PBEsol ΔSCF on r²SCAN+rVV10 geometries gives a C atom (bonded to H and 2 C, and to 2 Ir of the surface; C-C 1.45 to 1.48 Å, C-surface Ir 2.14 to 2.34 Å) of intact adsorbed CoCp2 on adsorbate-free Ir (111) facet (at a coverage of 0.98/nm²) (remark: not checked against measurements; partly dissociated, with a bond stretched by over 18%) a work-function-corrected C 1s binding energy shift vs. C with 4 bonded H neighbours in CH4 vapour (Φ of the adsorbate-free surface added) of -0.31 eV. r²SCAN+rVV10 gives H-adsorbed Si(111) (θ = 5.2 H/nm², clean starting surface: 2×2 with adatoms and rest atoms) (lateral cell area of 1.53 nm²) (remark: a rebuilt layer, which a real surface needn't reach; from a provisional projection) an arithmetic mean of the H-Si ICOHP over added H atoms bonded to 1 Si of -5.99 eV and a mean ICOBI per H–Si bond, added H with 1 Si neighbors of 0.93. PBE0-D3(BJ) predicts that the gas-phase reaction SbH2(NEtMe) → SbH2(NHMe) + C2H4 (remark: not checked against measurements) has an enthalpy of reaction at 298 K of 90.0 kJ mol⁻¹ and an entropy of reaction, ΔS_rxn (T = 298 K, P = 1 bar) of 163 J/(mol K). RPBE//rev-vdW-DF2 gives ligand dissociation (Al(N(CH3)2)3Br* → Al(N(CH3)2)2Br* + N(CH3)2*) on the Al termination of Al3Ti(110) an Ea from the adsorbed reactant of 0.43 eV. r²SCAN+rVV10 predicts that wurtzite Al0.75Sc0.25N co-doped with Ti on 8.33% of cation sites and C on 8.33% of anion sites (fully relaxed Al32Sc12Ti4C4N44 supercell, one special quasi-random structure) (remark: this method missed its lab check) has a thickness coupling coefficient kt² of 19.2 %. rev-vdW-DF2 gives the Rh(CO)* ⟶ Rh* + CO* dissociation on the mixed Al/Rh-terminated (110) facet of RhAl (remark: this method puts whole depositions too far uphill) a surface reaction energy ΔE, each adsorbate in its own cell of 0.17 eV. PBE0-D3(BJ)//ωB97X-D3(BJ) predicts that the gas-phase dissociation GeMe(OMe)2 → Ge(OMe)2 + CH3 (remark: not checked against measurements) has a bond dissociation energy D_0 of 1.04 eV. PBEsol predicts that the hcp Ru(0001) / D513 Pd2Al3(11-20) junction (listed from the bottom up, matched at 12:2 surface cells, strained by up to 2.4%, close-packed rows parallel) (remark: the same calculation in r2SCAN missed its lab check; an idealized interface) has a Wad of the Ru/Pd2Al3 interface with Ru below of 3.77 J/m2. a collision-limit estimate on CCSD(T)//PBE0-D3(BJ) gives the gas-phase reaction RhCp(CO)2 → Rh(CO)2 + Cp (remark: not checked against measurements) a log10(k∞,max/s⁻¹) at 200 °C of -23.1, a log10(k∞,max/s⁻¹) at 300 °C of -15.5 and a log10(k∞,max/s⁻¹) at 400 °C of -10.1. r²SCAN-D4//ωB97X-D3(BJ) predicts that the gas-phase dissociative electron attachment e⁻ + In(tBu)3 → In(tBu)2 + tBu⁻ (remark: not checked against measurements) has a thermochemical threshold at 0 K of 1.91 eV. LAK with a full core hole on r²SCAN geometries predicts that an O atom (neighbours Zn at 2.02 Å (which has 5 O), In at 2.12 Å (5 O), In at 2.19 Å (6 O), In at 2.23 Å (6 O); 2.54 Å from the defect) at an O vacancy (charge 0; the missing O was bonded to 4 In; nearest metals In at 1.7 Å, In at 2.3 Å, In at 2.6 Å, In at 2.7 Å and Ga at 3.4 Å) in amorphous 10:1:1 indium-gallium-zinc oxide (smeared by 1 eV, energy axis anchored to the peak position measured for ZnO) (remark: not checked against measurements; a learned potential made the glass; it may ionize in a larger cell) has an O K-edge absorption cross section at the 1st of 3 peaks of 0.92 Mb, an O K-edge absorption cross section at the 2nd of 3 peaks of 0.63 Mb and an O K-edge absorption cross section at the 3rd of 3 peaks of 0.37 Mb. HSE06 + Boltzmann transport with a constant mean free path gives SrTl2 [No. 194] (r2SCAN lattice parameters and atomic positions) (remark: the same calculation in r2SCAN missed its lab check) an ordinary RH (B ∥ a, B → 0, 295 K) of -35.3 ×10⁻¹⁰ m³/C, an initial slope dρ_H/dB of the ordinary Hall resistivity at 295 K for B ∥ c (negative if electron-like) of -15.4 ×10⁻¹⁰ m³/C and a direction-averaged ordinary low-field Hall coefficient RH at 295 K (negative for electrons) of -28.7 ×10⁻¹⁰ m³/C.